Calculated properties

TaMoN2 (space group P-6m2) | r2SCAN meta-GGA | crystal density 12.11 g/cm3 | energy relative to competing phases 129 meV/atom | E_coh per atom 6.59 eV atom⁻¹ | density of states at the Fermi level 0.46 per eV per atom
LiPt2 (space group No. 166) | r2SCAN meta-GGA | crystal density 15.24 g/cm3 | energy relative to competing phases 143 meV/atom | E_coh per atom 4.70 eV atom⁻¹ | density of states at the Fermi level 0.46 per eV per atom
F5InOZn2 (space group No. 35) | r2SCAN+rVV10 | crystal density 5.43 g/cm3 | E_coh per atom 3.96 eV atom⁻¹
In8Te12S3 (space group C2/c) | r2SCAN+rVV10 | crystal density 5.69 g/cm3 | energy relative to competing phases -12 meV/atom | E_coh per atom 3.09 eV atom⁻¹
AsLiO5Pt (space group No. 2) | r2SCAN meta-GGA | crystal density 6.70 g/cm3 | energy relative to competing phases 64 meV/atom | E_coh per atom 4.28 eV atom⁻¹
BaCd2Li3Sb4Y (space group No. 11) | r2SCAN meta-GGA | crystal density 5.40 g/cm3 | E_coh per atom 2.96 eV atom⁻¹
cubic BaO3Ti | r2SCAN+rVV10 | crystal density 6.13 g/cm3 | energy relative to competing phases 5 meV/atom | E_coh per atom 6.62 eV atom⁻¹; vs experimental value: density 6.017 g/cm³ (cubic, above 393 K)
ZrO(SeO3) (space group P212121) | r2SCAN+D4 | crystal density 4.33 g/cm3 | energy relative to competing phases 51 meV/atom
In3La4 (space group No. 148) | DFT (PBEsol) | crystal density 7.20 g/cm3 | energy relative to competing phases 27 meV/atom | density of states at the Fermi level 1.01 per eV per atom
Zn2SnSeSCl4 (space group Pmm2) | r2SCAN+rVV10 | crystal density 3.67 g/cm3 | energy relative to competing phases 43 meV/atom | E_coh per atom 3.05 eV atom⁻¹
B7N5O3 (space group No. 160) | r2SCAN meta-GGA | crystal density 3.46 g/cm3 | energy relative to competing phases 183 meV/atom | E_coh per atom 6.64 eV atom⁻¹
SnN2 (space group Pa-3) | r2SCAN meta-GGA | crystal density 7.40 g/cm3 | energy relative to competing phases 358 meV/atom | E_coh per atom 3.93 eV atom⁻¹
Al4As2NaNi (space group No. 166) | r2SCAN meta-GGA | crystal density 3.74 g/cm3 | energy relative to competing phases -21 meV/atom | E_coh per atom 3.83 eV atom⁻¹ | density of states at the Fermi level 0.12 per eV per atom
CuPt-ordered InGaSb2 (space group R3m) | r2SCAN+rVV10 | crystal density 5.63 g/cm3 | energy relative to competing phases 24 meV/atom | E_coh per atom 3.00 eV atom⁻¹
BO3Ru (space group No. 167) | r2SCAN meta-GGA | crystal density 5.79 g/cm3 | energy relative to competing phases 57 meV/atom | E_coh per atom 5.95 eV atom⁻¹
Ge4HfS6 (space group No. 161) | r2SCAN+rVV10 | crystal density 4.52 g/cm3 | energy relative to competing phases 219 meV/atom | E_coh per atom 4.25 eV atom⁻¹
Sb4TeSe5 (space group R-3m) | r2SCAN+rVV10 | crystal density 5.97 g/cm3 | E_coh per atom 2.95 eV atom⁻¹
BrOTh (space group No. 129) | r2SCAN+rVV10 | crystal density 8.57 g/cm3 | energy relative to competing phases 200 meV/atom | E_coh per atom 6.33 eV atom⁻¹ | density of states at the Fermi level 0.52 per eV per atom
Mg2O6VW (space group No. 1) | r2SCAN+U | crystal density 5.95 g/cm3 | energy relative to competing phases 60 meV/atom
BiLa3Se3 (space group No. 221) | r2SCAN+rVV10 | crystal density 5.90 g/cm3 | energy relative to competing phases 278 meV/atom | E_coh per atom 5.10 eV atom⁻¹
MgIn2SnN4 (space group Pmn21) | r2SCAN meta-GGA | crystal density 6.03 g/cm3 | energy relative to competing phases 2 meV/atom | E_coh per atom 3.91 eV atom⁻¹
BiInS2 (space group No. 194) | r2SCAN+rVV10 | crystal density 6.35 g/cm3 | energy relative to competing phases 30 meV/atom | E_coh per atom 3.39 eV atom⁻¹ | density of states at the Fermi level 0.13 per eV per atom
La8Ga7Si9 (space group P-6m2) | r2SCAN+rVV10 | crystal density 5.79 g/cm3 | energy relative to competing phases 18 meV/atom | E_coh per atom 4.90 eV atom⁻¹ | density of states at the Fermi level 0.32 per eV per atom
Ca2YTe3 (space group P4/nmm) | r2SCAN+rVV10 | crystal density 4.98 g/cm3 | energy relative to competing phases 16 meV/atom | E_coh per atom 4.51 eV atom⁻¹ | density of states at the Fermi level 0.21 per eV per atom